DFT results

- tetragonal CsPb$_{2}$Br$_{5}$: r2SCAN+rVV10 field gradient Vzz (Cs) 0.128 ×10²¹ V/m², field gradient's asymmetry (Cs) 0.00, quadrupole coupling size (Cs) 0.011 MHz, highest NQR line (Cs) 0.002 MHz, field gradient Vzz (Pb) 14.6 ×10²¹ V/m², field gradient's asymmetry (Pb) 0.73
- SrHf$_{2}$S$_{4}$ [Cmcm]: r2SCAN reflectance (450 nm) 23 %, reflectance (550 nm) 26 %, reflectance (633 nm) 23 %, reflectance (650 nm) 24 %
- Ir$_{2}$Ga$_{9}$ [P2$_{1}$/c]: r2SCAN elastic constant (C46) -2.4 GPa
- BiFeSbO$_{6}$ [P$\bar{3}$]: r2SCAN+U shear modulus 74.5 GPa, Young's modulus 193 GPa, Poisson ratio 0.29, density 7.13 g/cm³, hydrostatic bulk modulus 153 GPa, universal anisotropy index 0.47
- Li2VO2(PO4) [Pna21]: r2SCAN elastic constant (C44) 45.3 GPa, elastic constant (C55) 45.2 GPa, elastic constant (C66) 34.3 GPa
- C3H7NS [P212121]: r2SCAN+rVV10 electron density of states mass 3.9 m_e, effective density of conduction states at 300 K 2e+20 per cm³, distance to the next conduction band 0.00 eV, hole mass 5.5 m_e, hole density of states mass 7.5 m_e, effective density of valence states at 300 K 5.1e+20 per cm³
- FeI2 [C2/m]: r2SCAN+U+rVV10 electron mass (at 3° from a) 1.5 m_e, electron mass (along b) 1.8 m_e, electron mass (at 3° from the normal to the ab plane) 7.7 m_e
- Y$_{3}$SnS$_{2}$ [Immm]: r2SCAN states at the Fermi level per eV per atom of its element (Y 4d) 0.48, states at the Fermi level per eV per atom of its element (Sn 5s) 0.004, states at the Fermi level per eV per atom of its element (Sn 5p) 0.22, states at the Fermi level per eV per atom of its element (S 3p) 0.056
- Sm$_{4}$Mo$_{4}$O$_{11}$ [Pbam]: r2SCAN+U mean Bader basin volume (Sm) 15.5 Å³, mean Bader basin volume (Mo) 12.3 Å³, mean Bader basin volume (O) 13.1 Å³
- ZrTa$_{2}$Sn [Cmcm]: r2SCAN electrons per atom (filled shells, Zr 4d) 3.1, band centre from the Fermi level (filled shells, Zr 4d) -1.75 eV, electrons per atom (filled shells, Ta 5d) 4.0, band centre from the Fermi level (filled shells, Ta 5d) -1.96 eV, electrons per atom (filled shells, Sn 5s) 1.3, band centre from the Fermi level (filled shells, Sn 5s) -8.19 eV
- Sr$_{3}$Cu$_{4}$Ga$_{2}$ [C2/m]: r2SCAN shear modulus 23.6 GPa, Young's modulus 61.2 GPa, Poisson ratio 0.29, density 5.47 g/cm³, hydrostatic bulk modulus 48.8 GPa, universal anisotropy index 1.6
- RaSrP$_{6}$ [Cm]: r2SCAN + SOC r2SCAN gap with the coupling 0.24 eV